Computed values

transition-state theory on optB88-vdW//r2SCAN+rVV10 (no better than guessing on published processes) gives the initial uptake of bis(hexafluoroacetylacetonato)copper with no inhibitor on clean ruthenium (0001) versus OH-terminated amorphous SiO2 (4.1 OH/nm²) (precursor at 10 Pa) (remark: r2SCAN+rVV10 missed its lab check on sticking probabilities; first steps on ideal surfaces, not a film's selectivity; one patch of a glass that a learned potential made; the slab has a lower form; this approach missed its lab check on selectivity; uptake on Ru(0001) may be too high) a log10[uptake rate on Ru(0001) / uptake rate on SiO2] at 250 °C of 1.2 and a log10[uptake rate on Ru(0001) / uptake rate on SiO2] at 350 °C of 1.8.